First-principles data

compound & space group & case & theory & remark & result \\
\hline
Sn$_2$Ca$_6$O & Fm$\bar{3}$m, #225 & - & r2SCAN+rVV10 & with most of the surface rearranged & elongation ratio of the Wulff shape 1; ECS flatness 1; average surface energy of the equilibrium crystal shape 0.85 J m-2; E$_f$ of a 5 nm nanoparticle -1.081 eV atom⁻¹; sphericity of the equilibrium crystal shape 0.929 \\
In$_3$MgSc$_5$ & P6$_3$/mcm, #193 & - & r²SCAN & the magnetic order is undecided & maximum magnetic moment on an individual atom 0.39 μB; magnetic polarization J 0.00 T; modulus of the electron spin polarization P(E$_F$) 0.00 %; lowest energy among non-FM spin configurations, referenced to FM -2 meV per magnetic atom \\
GaV$_5$C$_2$ & P6$_3$/mmc, #194 & - & r²SCAN & - & theoretical density 6.21 g/cc; signed distance to the hull of all other phases (positive above) 82 meV/atom; cohesive energy E$_c$ 5.62 eV atom⁻¹; density of states at the Fermi level 0.65 per eV per atom \\
LiMnI3 & C2/m & - & r2SCAN+rVV10 & - & bulk modulus 13 GPa \\
Ge$_2$Te$_3$ & P$\bar{3}$1m, #162 & - & r2SCAN+D4 & - & energy of exfoliation 18.5 meV/Å^2 \\
Pr7AlNb8O32 & C2 & - & r²SCAN & - & theoretical density 5.90 g/cc; signed distance to the hull of all other phases (positive above) 60 meV/atom \\
Al$_8$Ga$_3$YP$_{12}$ & P1, #1 & - & B3LYP & - & formation energy -0.9 eV atom⁻¹ \\
A15 V3Ge & Pm-3n & (111) surface & r²SCAN & - & work function Φ 4.0 eV \\
CaMnO3 & Pnma & - & r2SCAN+U & - & shear modulus of elasticity 114 GPa; modulus of elasticity in tension 287 GPa \\
PtCa$_2$O$_4$(201) & Cmmm, #65 & - & r²SCAN & - & surface energy per unit area 0.9 J m-2 \\
InScTe$_2$ & R$\bar{3}$m, #166 & - & r2SCAN+rVV10 & - & magnetic moment 0.0 Bohr magnetons per atom \\
Sr$_3$TeO$_6$ & R$\bar{3}$, #148 & - & GGA-PBEsol & - & formation energy -2.4 eV atom⁻¹ \\